Calculated properties

With r2SCAN and r2SCAN+rVV10, we obtain for BiGaSe3 [Ama2] a highest polar longitudinal frequency of 291 cm-1.